Formula & Space group & System & Functional & Result & expt. \\
\hline
PbWSe4 & P2/m & constrained to the SnWSe4 lattice & PBEsol & density of states within about 0.2 eV of the Fermi level 0.370 states/eV per atom & - \\
cubic PbTiO3 & Pm-3m & - & B3LYP & calculated band gap 3.1 eV & - \\
ordered AsTa0.5Nb0.5O4 & Pm & - & PBE & volume 13 Å³ per atom & - \\
B19 TiPd & Pmma & +4.5% uniaxial strain along [010], other dimensions held & PBE & calculated band gap 0.0 eV & - \\
cubic Ag2O & Pn-3m & at 2 GPa & r2SCAN+D3(BJ) & calculated smallest direct gap 0.298 eV & Ag2O (Pn-3m) at ambient pressure: band gap = 1.4 eV (direct, approximate) \\
ordered NbAs0.25P0.75 & Pmm2 & under biaxial strain of +1% in the (001) plane & PBEsol & volume 16 Å³ per atom & - \\
AgAuCd2As2 & R3m & - & PET-OMat-S (machine-learned potential) & formation energy 0.0 eV per atom & - \\
La2Ti2O5Se & P4/mmm & - & PBEsol & density 6.282 g/cm³; mean distance to the nearest neighbour 2.168 Å; lattice constant a 3.987 Å; lattice constant c 8.855 Å; mean distance from the Se site to its 2 nearest neighbours 2.555 Å & - \\